Calculated properties

We ran DD-PBE0 on HSE06 geometries on Cu on Si's site in 3C-SiC (F-43m) (3C polytype, charge -1, spin 1, about C3v symmetry, nucleus: C with 3 Si at 1.82 Å and 1 Cu at 1.99 Å, 1.99 Å from the atom with the most spin) and found that its isotropic ¹³C hyperfine coupling constant is -2.49 MHz, its dipolar ¹³C hyperfine coupling constant T (A∥ = a_iso + 2T) is -0.60 MHz and its local spin population from Voronoi analysis is 0.038 electrons.

When V_Si close to the interface of amorphous SiO2 deposited on amorphous InGaZnO4 (depth in a-SiO2 = 1.8 Å, relative to interface 1) is calculated with r2SCAN (remark: one site in one model; includes a wider rearrangement of the stack; an unsure charge correction; the same calculation in HSE06 missed its lab check), the (0/-2) charge transition level above the a-InGaZnO4 VBM is 1.07 eV and the (-2/-4) charge transition level above the a-InGaZnO4 VBM is 1.40 eV.

When interstitial H near the interface of amorphous SiO2 on β-Ga2O3(010) (2.1 Å into the β-Ga2O3 from interface 2, bonded to 1 O at charge +1, bonded to 1 O at charge -1) is calculated with HSE06 (remark: one site in one model; shallow levels aren't counted), the stable charge across the gap of β-Ga2O3 is 1 e.

When solute In at the Σ9 (111)/(-1-15) asymmetric grain boundary ([1-10] tilt axis) in fcc copper (one solute per 1.00 nm² of boundary area) is calculated with r2SCAN (remark: not checked against measurements), the solute segregation energy at the as-cleaved fracture surface, no redistribution to more stable sites, relative to a substitutional site in bulk Cu (negative means attraction to the surface) is -1.23 eV.

We ran transition-state theory on r²SCAN+rVV10 on Cl/Re(0001) (single adatom) (remark: this method missed its lab check on barriers) and found that its rate constant k_hop(25 °C) per path, easiest direction is 8.4e+07 s⁻¹, its rate constant k_hop(100 °C) per path, easiest direction is 7.7e+08 s⁻¹, its rate constant k_hop(250 °C) per path, easiest direction is 9.5e+09 s⁻¹ and its rate constant k_hop(400 °C) per path, easiest direction is 3.8e+10 s⁻¹.

When CH3N(CH3)CH2CHCH2 adsorbed on Al/Cu-terminated θ-CuAl2(101) is calculated with RPBE//rev-vdW-DF2 (remark: the same calculation in rev-vdW-DF2 missed its lab check), the E_ad (negative = bound) is -0.18 eV and the formation energy w.r.t. CH4(g) + NH3(g) + H2(g) is 5.99 eV.

When the reaction IrCp(CO)* → Ir(CO)* + (Cp)* on Ir(100) is calculated with r²SCAN+rVV10//rev-vdW-DF2 (remark: this method puts whole depositions too far uphill; an adsorbate's ring lies on the surface, and has nearly left its metal), the reaction energy with each species adsorbed separately is -0.45 eV.

When the aqueous conversion of [Ga(C5H8NO2)(H2O)4]²⁺ (octahedral, singlet, ligand bound by 1 amine N and 1 carboxyl O) to [Ga(C5H9NO2)(OH)(H2O)4]²⁺ (octahedral, singlet, ligand bound by 1 carboxyl O, protonated at amine N) (balanced by liquid water; ligand, in any protonation state: L-prolinate) is calculated with ωB97M-V/SMD//B3LYP-D4 with 12 explicit outer waters and a learned potential's vibrations (remark: not checked against measurements; unsure by about 10 kJ/mol), the standard free energy change ΔG° at 25 °C is 26.0 kJ/mol.

When an isolated Fe adatom at the B-type step (triangular microfacet) on Pt(111) is calculated with transition-state theory on RPBE with PBEsol's prefactor (remark: the same calculation in r2SCAN+rVV10 missed its lab check on barriers; the prefactor is assumed, and may be tenfold off), the step-edge exchange rate per path for adatom descent at 25 °C is 660000 s⁻¹, the step-edge exchange rate per path for adatom descent at 100 °C is 1.5e+07 s⁻¹, the step-edge exchange rate per path for adatom descent at 250 °C is 5e+08 s⁻¹ and the step-edge exchange rate per path for adatom descent at 400 °C is 3.6e+09 s⁻¹.

When a surface Si atom (bonded to H and 2 Si, and to O of the adsorbate; 0.2 Å above the adsorbate-free surface's top heavy atom; one of 2 alike) beside reacted N2O (split into N2 (with no bond to the surface) and O (on Si)) on Si(110) slab with every first-layer Si singly terminated by H (at a coverage of 0.80/nm²) is calculated with r²SCAN+rVV10 (remark: other products may be lower), the Si–H bond length is 1.49 Å, the length of the shortest silicon–silicon bond is 2.31 Å, the longest Si–Si bond is 2.37 Å and the bond length between surface Si and adsorbate O is 1.64 Å.

When Me-amd adsorbed on Si-terminated NiSi2(111) precovered with 15.6 Ni per nm² (1.15 nm² cell, Me-amd: N,N'-dimethylacetamidinate) is calculated with RPBE//rev-vdW-DF2 (remark: the same calculation in rev-vdW-DF2 missed its lab check on clean surfaces), the formation energy w.r.t. CH4(g) + NH3(g) + H2(g) is 4.86 eV and the adsorption energy relative to that on the clean surface (positive = destabilized) is -0.05 eV.

We ran r²SCAN+rVV10 on the etch step (*O)2Si(OH)2 + H2O(g) + H2O(g) → (*O)Si(OH)3 + *OH + H2O(g) (H2O breaking the Si-O back bond, with a second H2O as the proton's relay; once the site has reacted with 1 H2O) on Si2N2O (amorphous, surface groups per nm²: 1.7 NH2, 3.4 OH, 3.4 NH) (initial d(Si-O) = 1.61, 1.62, 1.64, 1.65 Å at the reacting Si, 1.65 Å bond broken, cell area 1.18 nm²) (remark: not checked against measurements; one patch of a glass that a learned potential made; one site of one small amorphous model; the reference surface relaxed to a lower form; the surface is metastable, as it has a lower form) and found that its coadsorption energy E_coads of both reactant molecules (negative = bound) is -1.49 eV and its reaction energy ΔE at the most favourable site found (isolated reactants to isolated products) is -1.02 eV.

When a C atom (in C6H17HfN2S; bonded to 2 H, N and C; one of 2 alike) of the adsorbed product of the step O-Hf(NEtMe)3* + H2S → O-Hf(NEtMe)2(SH)* + HNEtMe (earlier: Hf(NEtMe)4 binds at O-H and loses NEtMe as HNEtMe) on α-cristobalite SiO2(101) with 4.9 single silanols per nm² (coverage 0.61 per nm²) is calculated with HSE06 ΔSCF on r²SCAN+rVV10 geometries (remark: its lab check passed, but had no case like this; the product may have lower forms), the C 1s binding energy (referenced to the vacuum level of the adsorbate-free surface, calibrated to one measured line) is 290.59 eV.

We ran PBEsol ΔSCF on r²SCAN+rVV10 geometries on a Si atom (bonded to C and 3 Cl) of intact adsorbed SiMeCl3 on bare (111)-oriented rhodium surface (at a coverage of 1.01/nm²) (remark: not checked against measurements; at best metastable, as a reacted form is lower) and found that its core-level Si 2p3/2 binding-energy shift (relative to Si bonded to C and 3 Cl in gaseous SiMeCl3, after adding the adsorbate-free surface's work function) is -1.16 eV.

When a bilayer of HfSSe (S-Hf-Se from the bottom) on GaSe sliding from AbbA BaC to AbbA CbA stacking (sites lettered from the bottom, anions in capitals, strained to a common lattice) is calculated with r²SCAN+rVV10 (remark: not checked against measurements), the interlayer binding energy (in AbbA CbA stacking) is 15.98 meV/Å², the sliding barrier out of AbbA CbA stacking is 18.21 meV per unit cell, the sliding barrier per area (out of AbbA CbA stacking) is 1.520 meV/Å² and the interlayer slip barrier from AbbA BaC stacking is 9.05 meV per unit cell.

We ran PBEsol on Y_Ta at a ⟨100⟩-type edge dislocation in cubic Ta (Im-3m, No. 229) (slip vector ⟨100⟩ on (011), line sense along ⟨011⟩, one defect per 9.3 Å of dislocation length) (remark: the same calculation in r2SCAN missed its lab check) and found that its binding energy to the dislocation (positive = attractive) is 2.29 eV.